We ran DFT-r2SCAN on HfNb2Rh6Zn3 (Immm) and found that its volume is 14.8 Å³ per atom.

When monoclinic TaVMo₂ (C2/m) is calculated with WC, the density of states within about 0.2 eV of the Fermi level is 0.835 states/eV per atom and the mean Fermi velocity is 5.326 10⁵ m/s.

We ran MACE-MPA-0 (machine-learned potential) on trigonal MgLuPt₂Al₂ (P-3m1) and found that its bulk modulus is 101 GPa.

When cubic YPdAs (F-43m) is calculated with DFT (LDA), the lowest optical phonon at the zone centre (negative if imaginary) is 163.2 cm⁻¹.

We ran DFT-PBEsol on Fe3Ge (Pm-3m) (remark: without LO-TO splitting) and found that its top optical phonon is 287 cm⁻¹.

When In3GaSe4 (R3m) (-1.6% uniaxial strain along [11-20]) is calculated with r2SCAN+D3(BJ), the mean transverse strain is 0.413 %.

When monoclinic La₂Ti₂O₇ (C2/m) is calculated with MACE-MPA-0+D3(BJ) (machine-learned potential), the bulk modulus is 93 GPa.

When orthorhombic V₉Ti₂Re (Cmmm) is calculated with PET-OMat-S (machine-learned potential), the volume is 14.1 Å³ per atom.

When IrCo3Al4 (P4/mmm) is calculated with DFT-HSE06, the bulk modulus is 216 GPa.

When HfAlSe (P4/nmm) is calculated with DFT-r2SCAN, the density of states within about 0.2 eV of the Fermi level is 0.386 states/eV per atom, the Drude plasma energy (mean over directions) is 4.410 eV, the Drude plasma energy (in the basal plane) is 5.307 eV, the Drude plasma energy (along c) is 1.418 eV, the resistivity times mean free path, ρλ (mean over directions) is 18.61 10⁻¹⁶ Ω m² and the resistivity times mean free path, ρλ (in the basal plane) is 13.63 10⁻¹⁶ Ω m².

When GaB2P3 (P3m1) (-0.8% biaxial strain in the (0001) plane) is calculated with DFT-r2SCAN (remark: without LO-TO splitting), the top optical phonon is 769 cm⁻¹.

When rhombohedral ordered Cd₀.₂Zn₀.₈Se₀.₈Te₀.₂ (R3m) (external pressure of 0.5 GPa) is calculated with DFT-PBEsol, the volume is 24.3 Å³ per atom.

We ran DFT-PBEsol on orthorhombic Zn₃S₂Te (Imm2) (remark: doubtful) and found that its static permittivity is 10.3.

We ran DFT-HSE06 on rhombohedral ordered Hg₀.₅Cd₀.₅S₀.₅Se₀.₅ (R3m) and found that its mean electron mass is 0.07 electron masses.

We ran DFT-r2SCAN on monoclinic Rb₃GaP₂O₈ (C2/m) and found that its lowest optical phonon at the zone centre (negative if imaginary) is 60.72 cm⁻¹, its mean electronic relative permittivity is 2.739 and its long-wavelength refractive index (mean over directions) is 1.655.

We ran DFT-r2SCAN on InSi3C3N (Pm) and found that its mean distance from the In site to its 4 nearest neighbours is 2.149 Å.